Simulation summary

substrate-free ZrO<sub>2</sub> film with a thickness of 8 cation layers, cut parallel to the (101) plane of the polar Pca21 crystal, polar c axis, -1.5% in-plane biaxial strain, 1 OH⁻ on the P+ face and 1 H⁺ on the P− face per 36 Å²
functional: HSE06 on r2SCAN+rVV10 geometries
remark: not checked against measurements; the bare film is only metastable
energy change from the bare film (per pair of charges put on the faces, taking up H2O, negative if favorable): -3.141 eV

substrate-free Hf<sub>0.5</sub>Zr<sub>0.5</sub>O<sub>2</sub> film with a thickness of 6 cation layers, cut parallel to the (001) plane of the polar Pca21 crystal, polar along c, alternating Hf/Zr cation planes, 26 Å² surface cell with 1 HCl added per face, faces named after the polarization direction as cut
functional: PBEsol on r2SCAN+rVV10 geometries
remark: not checked against measurements; the film left that phase as it relaxed, and what it became depends on the search; rough, as the bare film leaves this phase
energy change from the bare film (per HCl taken up, negative if favorable): -1.896 eV